YPo(001) slab (Fm-3m), 15.6 Å thin film by TM → vacuum work function 3.30 eV
Co4InSe8 (F-43m), neutral In on the Co site, cell size N_atoms = 26 by r2SCAN+rVV10 → DOS within ~0.4 eV of E_F 0.525 states/eV per atom
Fe3Co2Ni3(110) slab (P4mm), 3.4 Å thin film by r2SCAN → vacuum work function 4.51 eV
Cd4SSe2Te(100) slab (I-42m), 12.2 Å thin film by r2SCAN (remark: doubtful: the cell's symmetry or starting geometry may have kept it from a lower structure) → surface formation energy 0.70 J m-2
Ag2ZnSiTe4 (I-4) by PBEsol → elastic stiffness constant C13 43.47 GPa, elastic stiffness constant C33 62.40 GPa, elastic stiffness constant C44 24.47 GPa, ν_VRH 0.341
Mg7AuC12 (P1), near configuration by r2SCAN → pair binding energy (negative = bound) -0.608 eV
Sn4Cd3HgSe8 (R3m) by LDA → average electron effective mass 0.39 mₑ
InAl2NAs2, (11-20) film, about 8 Å thick (on the ordered crystal's own axes), with P for the outermost As by PBEsol → EA 4.53 eV
wolframite-type InVO4, Mn on the vanadium site, 1 of 4 replaced by mBJ → net μ_spin per cell 2 μ_B, maximum local spin moment 2.325 μ_B
Sc3SnO (Pm-3m), neutral O vacancy, pure-element reservoirs, 35-atom supercell by HSE06 (remark: doubtful: it includes the strain energy of another functional's geometry) → E_f 5.17 eV
MgBeSi2P4 (I-4) by SCAN → cell volume per atom 18.6 Å^3/atom
Ta8VN9 (R3m), distant dopant pair by HSEsol (remark: doubtful: it includes the strain energy of another functional's geometry) → pair binding energy (negative = bound) -0.028 eV
La5Pt2(001) slab (C2/c), 3.6 Å thin film by PBEsol → surface formation energy 1.01 J m-2
A15 Ta3Au, Mo on the Ta site, 1 of 24 replaced by HSE06 → substitutional energy 0.11 eV
MgCd3S3Se (P3m1), neutral Cd vacancy (site 3 of 3), 32-atom cell by PBEsol (remark: doubtful) → net μ_spin per cell 0.104 μ_B, maximum local spin moment 0.030 μ_B
TiRuRhZn(110) slab (F-43m), 8.5 Å thin film by PET-OMat-S (machine-learned potential) → surface formation energy 1.92 J m-2
Ba7Ca (Fm-3m) by vdW-DF2 → DOS within ~0.4 eV of E_F 1.350 states/eV per atom
NiAg2Cu5 (Pmmm), Li substituting for Cu (next to 2 Ag and 10 Cu), 1 in 20 by PBEsol → substitutional energy -0.30 eV
Lu2CCl2 (R-3m), sheet, 2 layers by r2SCAN+D3(BJ) → m_h* (harmonic average over directions) 0.784 mₑ
Ba8AuAg3 (R-3m), neutral Ba vacancy (next to 3 Ag), pure-element reservoirs, 24-atom supercell by vdW-DF-cx (remark: doubtful: it includes the strain energy of another functional's geometry) → E_f 1.70 eV
InGa2P2Sb (Cm), neutral P vacancy (next to 3 Ga and 1 In), 36-atom cell, from the pure elements by r2SCAN+D3(BJ) (remark: doubtful) → E_f 3.00 eV
SrYAuSe3, (010) film, about 8 Å thick (on the ordered crystal's own axes), with Te for the outermost Se by HISS+SOC → calculated smallest direct gap 1.990 eV
PdAgS4(010) slab (P2/c), 11.6 Å thin film by HISS → DOS within ~0.2 eV of E_F 0.481 states/eV per atom
In2PSb (P1), neutral Sb-on-In antisite (site 2 of 4), 32-atom cell, from the pure elements by r2SCAN+D3(BJ)-ATM (remark: doubtful) → E_f 1.85 eV